Computed values

At the DFT-PBEsol level, TiNbCAl (R3m, No. 160) shows a N(E) within ~0.2 eV of EF of 0.299 states/eV per atom and an average Fermi velocity of 3.273 10⁵ m/s.
At the DFT (LDA) level, MoReS4 (P-6m2, No. 187) (at p = 4 GPa) shows a N(E) within ~0.2 eV of EF of 0.475 states/eV per atom.
At the DFT-r2SCAN level, MoPI (P-6m2) shows a N(E) within ~0.2 eV of EF of 0.537 states/eV per atom, a spin polarisation near the Fermi level of 45.14 % and a largest local spin magnetic moment μ_spin of 1.714 μB.
At the DFT-r2SCAN level, Ta2Nb2CN3 (I4/mmm, No. 139) ((001) biaxial strain, ε = +1.5%) shows a N(E) within ~0.2 eV of EF of 0.460 states/eV per atom, an E(ε) − E(0) of 11.27 meV per atom and an average in-plane normal stress (+ tensile, − compressive) of 10.71 GPa.
At the PW91 level, B2 TiRu (Pm-3m) (+1.2% uniaxial strain along [110]) shows a N(E) within ~0.2 eV of EF of 0.264 states/eV per atom, an average Fermi velocity of 6.937 10⁵ m/s, an E(ε) − E(0) of 1.278 meV per atom and a uniaxial stress (tension positive) of 2.880 GPa.
At the DFT (LDA) level, HfCl3 (P63/mcm) (remark: doubtful) shows a N(E) within ~0.2 eV of EF of 0.383 states/eV per atom.
According to DFT (LDA), alpha-tantalum metal has a N(E) within ~0.2 eV of EF of 1.264 states/eV per atom and an average Fermi velocity of 6.404 10⁵ m/s.
At the SCAN level, K2TaCl6 (Fm-3m) shows a N(E) within ~0.2 eV of EF of 0.715 states/eV per atom.